Simulation summary

Crystal, Symmetry, Theory, Result
TaV5Pt2, P-4m2, r2SCAN, reflectivity (450 nm) 62 %; reflectivity (550 nm) 66 %; reflectivity (633 nm) 67 %; reflectivity (650 nm) 67 %
NbRh4Ga5, P4/mmm, r2SCAN, theoretical VBM–CBM gap 0.00 eV